Computed values

Compound & Case & Functional & Remark & Result \\
\hline
Si0.5Ge0.5(100)-(2×1), with one Cl on each dimer atom & etch step (*Ge)(*Si)GeCl2 + Cl2(g) → (*Ge)GeCl3 + *SiCl (Cl2 breaking the Ge-Si back bond; once the site has reacted with 1 Cl2), at the Ge that starts bonded to Cl at 2.18, Cl at 2.27, Si at 2.44 and Ge at 2.52 Å, whose 2.44 Å bond breaks, 1.22 nm² cell & r2SCAN+rVV10 & includes the strain of a crowded layer; one random arrangement of the alloy & length of the new Ge-Cl bond in the product 2.17 Å; length of the new Si-Cl bond in the product 2.10 Å \\
Ge(110), with one H on each top Ge atom & etch step (*Ge)(*GeH)2GeF + HCl(g) → (*Ge)(*GeH)GeClF + *GeH2 (HCl breaking the Ge-Ge chain bond), 1.36 nm² cell & r2SCAN+rVV10 & - & length of the new Ge-Cl bond in the product 2.19 Å; length of the new Ge-H bond in the product 1.54 Å \\
Si(100)-(2×1):Cl with one Cl on each dimer atom & etch step (*Si)2(*SiCl)GeCl + Cl2(g) → (*Si)(*SiCl)GeCl2 + *SiCl (Cl2 breaking the Ge-Si back bond; Ge in place of the reacting Si atom), surface area of 1.18 nm² per cell & r2SCAN+rVV10 & - & length of the new Ge-Cl bond in the product 2.20 Å; length of the new Si-Cl bond in the product 2.12 Å \\
β-Si$_{3}$N$_{4}$(0001) slab capped with 6.0 NH$_{2}$/nm² and 6.0 NH/nm² & etch step (*N)2(*NH)GeF + HCl(g) → (*N)2GeClF···*NH2 (HCl adding across the Ge-N back bond (to *NH); Ge in place of the reacting Si atom), simulation cell of 1.50 nm² & r2SCAN+rVV10 & - & length of the new Ge-Cl bond in the product 2.46 Å; length of the new N-H bond in the product 1.05 Å \\